{"formula": "amorphous Al2O3 surface with an OH density of 7.2 nm⁻²", "case": "reaction Mo(cht)(CO)3 → Mo(cht)(CO)2* + CO (Mo(cht)(CO)3 = tricarbonyl(cycloheptatriene)molybdenum), 1.11 nm² cell, gas at 10 Pa", "xc": "transition-state theory on HSE06-D3(BJ)//r2SCAN+rVV10", "remark": "not checked against measurements; one patch of a glass that a learned potential made; the slab has a lower form", "Ea for desorption of the gaseous product (Arrhenius, 250 °C) [eV]": 0.23, "lg(k_des/s⁻¹) for gaseous product desorption, T = 250 °C": 12.1}
{"formula": "amorphous Ta2O5 surface with an OH density of 4.7 nm⁻²", "case": "reaction [C4H9S]* + MoO2Cl2 → Cl* + [C4H9S]MoO2Cl at a full inhibitor layer of butanethiol (bound by BuSH + OH* → C4H9S* + H2O; 3.1 per nm²), 1.27 nm² cell, gas at 10 Pa", "xc": "transition-state theory on rev-vdW-DF2//r2SCAN+rVV10", "remark": "not checked against measurements; one patch of a glass that a learned potential made; the slab has a lower form; with estimated vibrations", "Ea for desorption of the gaseous product (Arrhenius, 400 °C) [eV]": 1.02, "lg(k_des/s⁻¹) for gaseous product desorption, T = 400 °C": 12.8}
{"formula": "amorphous SiO2 with 4.1 OH per nm²", "case": "reaction [C5H13O2Si]* + Ru(tmm)(CO)3 → [C5H13O2Si]Ru(tmm)(CO)2* + CO (Ru(tmm)(CO)3 = tricarbonyl(trimethylenemethane)ruthenium) at a full inhibitor layer of trimethoxy(propyl)silane (bound by Si(nPr)(OMe)3 + H* → SiC5H13O2* + CH4O; 2.8 per nm²), 1.45 nm² cell, gas at 10 Pa", "xc": "transition-state theory on HSE06-D3(BJ)//r2SCAN+rVV10", "remark": "not checked against measurements; one patch of a glass that a learned potential made; the separated products may be too high; the slab has a lower form; with estimated vibrations", "Ea for desorption of the gaseous product (Arrhenius, 250 °C) [eV]": 0.18, "lg(k_des/s⁻¹) for gaseous product desorption, T = 250 °C": 11.7}
{"formula": "amorphous TiO2 surface with an OH density of 4.1 nm⁻²", "case": "reaction OH* + aniline → NHPh* + H2O, 1.46 nm² cell, gas at 10 Pa", "xc": "transition-state theory on optB88-vdW//r2SCAN+rVV10", "remark": "not checked against measurements; one patch of a glass that a learned potential made", "Ea for desorption of the gaseous product (Arrhenius, 250 °C) [eV]": 0.65, "lg(k_des/s⁻¹) for gaseous product desorption, T = 250 °C": 9.4}
{"formula": "clean Ru(0001)", "case": "reaction [C4H9S]* + AlCl3 → Cl* + [C4H9S]AlCl2 at a full inhibitor layer of butanethiol (bound by BuSH → C4H9S* + ½ H2; 5.7 per nm²), 1.57 nm² cell, gas at 10 Pa", "xc": "transition-state theory on r2SCAN+rVV10", "remark": "not checked against measurements; the separated products may be too high; with estimated vibrations", "Ea for desorption of the gaseous product (Arrhenius, 250 °C) [eV]": 0.69, "log10 of the product desorption prefactor in s⁻¹ (250 °C)": 19.2, "lg(k_des/s⁻¹) for gaseous product desorption, T = 250 °C": 12.6}
{"formula": "amorphous HfO2 surface with an OH density of 6.7 nm⁻²", "case": "reaction OH* + Hthd → thd* + H2O (Hthd = 2,2,6,6-tetramethyl-3,5-heptanedione (enol)), 2.39 nm² cell, gas at 10 Pa", "xc": "transition-state theory on optB88-vdW//r2SCAN+rVV10", "remark": "not checked against measurements; one patch of a glass that a learned potential made; other bonds change too; with estimated vibrations", "Ea for desorption of the gaseous product (Arrhenius, 250 °C) [eV]": 0.80, "lg(k_des/s⁻¹) for gaseous product desorption, T = 250 °C": 8.0}
{"formula": "native oxide of molybdenum, modeled as amorphous MoO3 with 4.1 OH per nm²", "case": "reaction OH* + AcOH → OAc* + H2O (AcOH = acetic acid), 1.46 nm² cell, gas at 10 Pa", "xc": "transition-state theory on optB88-vdW//r2SCAN+rVV10", "remark": "not checked against measurements; one patch of a glass that a learned potential made", "Ea for desorption of the gaseous product (Arrhenius, 250 °C) [eV]": 0.46, "lg(k_des/s⁻¹) for gaseous product desorption, T = 250 °C": 12.2}
{"formula": "beta-Si3N4 (0001) with 6.0 OH and 6.0 NH groups per nm²", "case": "reaction O-H* + SiMe2(NMe2)2 → O-SiMe2(NMe2)* + HNMe2 (SiMe2(NMe2)2 = bis(dimethylamino)dimethylsilane), 1.50 nm² cell, gas at 10 Pa", "xc": "transition-state theory on ωB97M-V//r2SCAN+rVV10", "remark": "not checked against measurements; the slab has a lower form", "Ea for desorption of the gaseous product (Arrhenius, 250 °C) [eV]": 0.71, "lg(k_des/s⁻¹) for gaseous product desorption, T = 250 °C": 9.7}
{"formula": "hydroxylated monoclinic ZrO2 (-111) surface with a bridging OH density of 4.5 nm⁻²", "case": "reaction O-H* + Si(nPr)(OMe)3 → O-Si(nPr)(OMe)2* + MeOH (Si(nPr)(OMe)3 = trimethoxy(propyl)silane), 1.33 nm² cell, gas at 10 Pa", "xc": "transition-state theory on r2SCAN+rVV10", "remark": "not checked against measurements", "Ea for desorption of the gaseous product (Arrhenius, 250 °C) [eV]": 0.81, "log10 of the product desorption prefactor in s⁻¹ (250 °C)": 16.7, "lg(k_des/s⁻¹) for gaseous product desorption, T = 250 °C": 8.9}
{"formula": "clean Mo(110)", "case": "reaction C5H7N2* + H2 → IMe + H* at a full inhibitor layer of 1,3-dimethylimidazol-2-ylidene (bound by IMe → C5H7N2* + ½ H2; 2.6 per nm²), 1.54 nm² cell, gas at 10 Pa", "xc": "transition-state theory on rev-vdW-DF2//r2SCAN+rVV10", "remark": "r2SCAN+rVV10 missed its lab check on layers' densities and losses", "Ea for desorption of the gaseous product (Arrhenius, 250 °C) [eV]": 2.71, "lg(k_des/s⁻¹) for gaseous product desorption, T = 250 °C": -6.5}
{"formula": "H-terminated Si0.5Ge0.5(100)-(2×1) (one H per dimer atom)", "case": "reaction Si-H* + HfCl4 → Si-Cl* + HfHCl3, 1.22 nm² cell, gas at 10 Pa", "xc": "transition-state theory on r2SCAN+rVV10", "remark": "not checked against measurements; one random arrangement of the alloy", "Ea for desorption of the gaseous product (Arrhenius, 250 °C) [eV]": 0.55, "log10 of the product desorption prefactor in s⁻¹ (250 °C)": 17.3, "lg(k_des/s⁻¹) for gaseous product desorption, T = 250 °C": 12.0}
{"formula": "amorphous WO3 with 4.1 OH per nm² (a model of tungsten's native oxide)", "case": "reaction Ru(tmm)(CO)3 → Ru(tmm)(CO)2* + CO (Ru(tmm)(CO)3 = tricarbonyl(trimethylenemethane)ruthenium) at a full inhibitor layer of acetic acid (bound by AcOH + OH* → C2H3O2* + H2O; 3.4 per nm²), 1.46 nm² cell, gas at 10 Pa", "xc": "transition-state theory on HSE06-D3(BJ)//r2SCAN+rVV10", "remark": "not checked against measurements; one patch of a glass that a learned potential made; with estimated vibrations", "Ea for desorption of the gaseous product (Arrhenius, 250 °C) [eV]": 0.29, "lg(k_des/s⁻¹) for gaseous product desorption, T = 250 °C": 11.3}
{"formula": "Si(100)-(2×1), with one H on each dimer atom", "case": "reaction Si-H* + Hf(MeCp)2Me2 → Si-Hf(MeCp)2Me* + CH4 (Hf(MeCp)2Me2 = dimethylbis(methylcyclopentadienyl)hafnium), 1.18 nm² cell, gas at 10 Pa", "xc": "transition-state theory on r2SCAN+rVV10", "remark": "not checked against measurements", "Ea for desorption of the gaseous product (Arrhenius, 250 °C) [eV]": 0.07, "log10 of the product desorption prefactor in s⁻¹ (250 °C)": 12.4, "lg(k_des/s⁻¹) for gaseous product desorption, T = 250 °C": 11.8}
{"formula": "NH2/NH3-terminated AlN(0001), with NH2 on 3/4 and NH3 on 1/4 of the topmost Al atoms", "case": "reaction Mo(CO)6 → Mo(CO)5* + CO, 1.00 nm² cell, gas at 10 Pa", "xc": "transition-state theory on HSE06-D3(BJ)//r2SCAN+rVV10", "remark": "not checked against measurements; the polar slab has an unscreened field", "Ea for desorption of the gaseous product (Arrhenius, 250 °C) [eV]": 0.12, "lg(k_des/s⁻¹) for gaseous product desorption, T = 250 °C": 12.6}
{"formula": "amorphous Si2N2O (1.7 NH2/nm², 3.4 OH/nm², 3.4 NH/nm²)", "case": "reaction N-H* + GeCl4 → N-GeCl3* + HCl, 1.18 nm² cell, gas at 10 Pa", "xc": "transition-state theory on r2SCAN+rVV10", "remark": "not checked against measurements; its edge-sharing tetrahedra may be unusually reactive; one patch of a glass that a learned potential made; the slab has a lower form", "Ea for desorption of the gaseous product (Arrhenius, 250 °C) [eV]": 0.34, "log10 of the product desorption prefactor in s⁻¹ (250 °C)": 15.1, "lg(k_des/s⁻¹) for gaseous product desorption, T = 250 °C": 11.8}
{"formula": "wurtzite ZnO(0001) surface hydroxylated with 5.6 OH/nm² at bridging sites", "case": "reaction O-H* + Hf(NMe2)4 → O-Hf(NMe2)3* + HNMe2 (Hf(NMe2)4 = tetrakis(dimethylamido)hafnium), 1.08 nm² cell, gas at 10 Pa", "xc": "transition-state theory on r2SCAN+rVV10", "remark": "not checked against measurements; the polar slab has an unscreened field", "Ea for desorption of the gaseous product (Arrhenius, 250 °C) [eV]": 0.73, "log10 of the product desorption prefactor in s⁻¹ (250 °C)": 18.4, "lg(k_des/s⁻¹) for gaseous product desorption, T = 250 °C": 11.3}
{"formula": "bare Cu(111)", "case": "reaction [C6H5S]* + HfCp(NMe2)3 → NMe2* + [C6H5S]Hf(C5H5)(NMe2)2 (HfCp(NMe2)3 = (cyclopentadienyl)tris(dimethylamido)hafnium) at a full inhibitor layer of benzenethiol (bound by PhSH → C6H5S* + ½ H2; 5.4 per nm²), 1.48 nm² cell, gas at 10 Pa", "xc": "transition-state theory on r2SCAN+rVV10", "remark": "not checked against measurements; a surface atom is drawn up, over an unknown barrier; with estimated vibrations", "Ea for desorption of the gaseous product (Arrhenius, 250 °C) [eV]": 1.57, "log10 of the product desorption prefactor in s⁻¹ (250 °C)": 18.2, "lg(k_des/s⁻¹) for gaseous product desorption, T = 250 °C": 3.0}